Computed values

DFT-r2SCAN predicts that Hf4AlN2 (Cmcm) has an enthalpy of formation of -1.23 eV/atom.
DFT-r2SCAN gives orthorhombic Hf3Ti4As4 (Immm, orthorhombic) an enthalpy of formation of -0.92 eV/atom.
r2SCAN+U gives monoclinic MnCr3(PO4)4 (Pm, monoclinic) an enthalpy of formation of -2.41 eV/atom.
DFT-r2SCAN gives tetragonal HfPt6Cu (P4/mmm, tetragonal) an enthalpy of formation of -0.65 eV/atom.
DFT-r2SCAN gives orthorhombic BaSrPd2Al4 (Amm2, orthorhombic) an enthalpy of formation of -0.64 eV/atom.
r2SCAN+U predicts that orthorhombic Ag3FeF7 (Cmmm, orthorhombic) has an enthalpy of formation of -1.77 eV/atom.
DFT-r2SCAN gives orthorhombic Ag2ScAsSe4 (Imma, orthorhombic) an enthalpy of formation of -0.66 eV/atom.
r2SCAN+U gives triclinic iron(III) sulfate fluoride (P-1, triclinic) an enthalpy of formation of -1.81 eV/atom.
DFT-r2SCAN predicts that Mg15Si (P-6m2) has an enthalpy of formation of 0.03 eV/atom.
r2SCAN+U+rVV10 predicts that ilesite (MnSO4·4H2O) has an enthalpy of formation of -1.34 eV/atom. Experiment gives MnSO4·4H2O (P21/c) a formation enthalpy of -2257 kJ/mol for MnSO4(H2O)4 (monoclinic, 298 K).
r2SCAN+rVV10 gives triclinic C15H9Br2NO3 (P-1, triclinic) an enthalpy of formation of -0.03 eV/atom.
r2SCAN+rVV10 predicts that Pb2ReF8 (P-1) has an enthalpy of formation of -2.51 eV/atom.